DFT results

DFT (r2SCAN) gives HAlO2 (space group #205) an a-axis length of 4.755 angstrom, a ρ of 3.705 g cm⁻³, an average nearest-neighbor distance of 1.373 angstrom, a minimum first-shell distance around O of 1.180 angstrom and a longest O–neighbour distance in the first coordination sphere of 1.180 angstrom. When HAlO2 (phase not stated) is measured, the density is 3.01 g/cm³.
PBE+U predicts that Eu2CdP2 (space group #36) has an atomic volume of 26.5 Å³/atom.
revPBE predicts that ordered W0.25Mo0.75 (space group #51) has a near-Fermi-level density of states (DOS, window half-width ≈ 0.2 eV) of 0.566 states/eV per atom.
DFT-PBEsol gives HfZrCSe (space group #160) (-2.4% biaxial strain in the (0001) plane) an atomic volume of 15.4 Å³/atom.
MACE-MPA-0 (machine-learned potential) gives ordered Sn0.5Si0.5Sb (space group #123) an elastic modulus C44 of 12.00 GPa and a ν_H of 0.432.
DFT (LDA) gives CsCl-type ZrRu (+1.2% biaxial strain in the (001) plane) a theoretical VBM–CBM gap of 0.00 eV.
PET-MAD-S 1.6 (machine-learned potential) gives ordered Ta0.5Nb0.5C (space group #166) (+1.5% biaxial strain in the (0001) plane) an atomic volume of 11.4 Å³/atom.
PET-OMat-S (machine-learned potential) predicts that SnGeO4 (space group Pmn21) (+1% biaxial strain in the (010) plane) has an elastic strain energy of 2.122 meV atom⁻¹ and a mean in-plane stress σ_∥ (positive = tensile) of 2.998 GPa.
PET-OMAD-S+D3(BJ) (machine-learned potential) gives In3GaSe3S (space group P3m1) (+1.2% biaxial strain in the (0001) plane) an elastic strain energy of 2.053 meV atom⁻¹ and a mean in-plane stress σ_∥ (positive = tensile) of 1.051 GPa.
LAK predicts that ordered Al0.5In0.5N (space group #123) has an atomic volume of 10.9 Å³/atom.
PBEsol0 predicts that Sr2ScNbO6 (space group #139) has a theoretical VBM–CBM gap of 4.91 eV.
DFT-PBEsol predicts that Ruddlesden-Popper Sr2SnO4 (space group #139) (remark: without LO-TO splitting) has a highest phonon wavenumber at q = 0 (without LO–TO splitting) of 698 cm-1.